Simulation summary

r2SCAN predicts that tetragonal GaInNi2Ta2 [P-4m2] has a ρ of 11.15 g cm⁻³, an energy relative to competing phases of 88 meV per atom and an energy of cohesion of 5.31 eV atom⁻¹. r²SCAN+U predicts that orthorhombic CoCs2O6U [Immm] has a formation energy of -2.30 eV atom⁻¹. r2SCAN predicts that rhombohedral LaLi3Nb2O12Ti2 [R3] has a calculated minimum direct energy gap of 2.92 eV and a calculated band gap including spin-orbit coupling of 2.90 eV. HSE06 gives triclinic BaO16Si4Sr7 [P1] a calculated minimum direct energy gap of 6.37 eV. r2SCAN predicts that a (100)-oriented surface of tetragonal CuMn3N4 [I4/mmm] has a surface formation energy of 1.03 J m-2. r²SCAN+DMFT at 600 K with no U on the anions and a fixed double counting gives rhombohedral Ge3Mn5N14Zn6 [R3] (double counting: fixed, bands: r2scan, kelvin: 600, wavelength: 5000) a paramagnetic gap from the DMFT optics calculation of 0.0 eV, a R(5000 nm) from DMFT of 74 %, a DMFT absorption coefficient at 5000 nm of 16.5 per μm, a ∫σ_DMFT(ω)dω/∫σ_band(ω)dω for ħω below 0.5 eV of 91 %, a flat-surface solar absorptivity calculated by DMFT of 64 % and a visible light transmittance of a 10 nm metal film (DMFT) of 51 %. rev-vdW-DF2 gives trigonal BrGeSi [P-3m1] a formation energy of -0.28 eV atom⁻¹. r2SCAN gives LaTiO2N [Ima2] a ρ of 6.21 g cm⁻³, an energy relative to competing phases of 37 meV per atom and an energy of cohesion of 6.77 eV atom⁻¹. r2SCAN predicts that tetragonal Ag4CaLi2 [I4/mmm] has a r2SCAN resistivity of a square wire of width 8 nm at room temperature of 25.2 micro-ohm cm. r2SCAN predicts that a (40-41)-oriented surface of rhombohedral Hf3N3O3Y [R-3] has a surface formation energy of 1.27 J m-2. Meep, on r²SCAN with the gap of HSE06 gives NiO2 [C2/m] a wire-grid polarisation extinction ratio for 365 nm light of 46.0 dB and a wire-grid polarizer transmittance at 365 nm of 58 %. r2SCAN gives a (110)-oriented surface of monoclinic CaO6V2 [C2/m] a surface formation energy of 0.58 J m-2.